Calculated properties

* YPt2GaSi (100) (P4/nmm), thickness t = 6.2 Å: GGA-PBEsol specific surface energy 1.51 J/m^2
* FeCoPtNi (100) (I-4m2), thickness t = 7.3 Å: r²SCAN+rVV10 (remark: doubtful: it includes the strain energy of another functional's geometry) specific surface energy 2.74 J/m^2
* Sr2PdAg (110) (P4/mmm), thickness t = 7.9 Å: r²SCAN specific surface energy 0.59 J/m^2
* AgCu3 (100) (P4/nmm), thickness t = 6.8 Å: PET-OMAD-S (machine-learned potential) specific surface energy 1.65 J/m^2
* CaSb (11-20) (P6_3/mmc), thickness t = 14.2 Å: MACE-MPA-0 (machine-learned potential) specific surface energy 0.69 J/m^2
* ZrTi3Nb3 (P21/m), (001) surface, 14.6 Å film: HSE06 (remark: doubtful: it includes the strain energy of another functional's geometry) specific surface energy 2.15 J/m^2
* Sr2Pt2Al3 (001) (C2/m), thickness t = 12.9 Å: LDA (remark: doubtful: it includes the strain energy of another functional's geometry) specific surface energy 1.27 J/m^2
* Sc2Cr2CSi2 (C2/m), (100) surface, 8.5 Å film: GGA-PBEsol specific surface energy 2.81 J/m^2